Simulation summary

| Crystal | Symmetry | Functional | Result |
|---|---|---|---|
| TiAl2Si | I4/mmm | r²SCAN | shortest Al–Al distance 2.63 Å; minimum Ti–Si interatomic distance 2.63 Å |
| C54 TiSi2 | - | r²SCAN | ε_2 at 0.5 eV excluding the intraband (Drude) term 19; ε_2 at 0.75 eV excluding the intraband (Drude) term 22; ε_2 at 1 eV excluding the intraband (Drude) term 21; ε_2 at 1.25 eV excluding the intraband (Drude) term 21; ε_2 at 1.5 eV excluding the intraband (Drude) term 23; ε_2 at 2 eV excluding the intraband (Drude) term 19 |
| Sr4Ti3VO12 | I4/mmm | r2SCAN+U | volume per atom 11.8 Å3/atom |
| C15H14N2O3 | C2/c | r2SCAN+rVV10 | b-axis hole effective mass 2.9 m0 |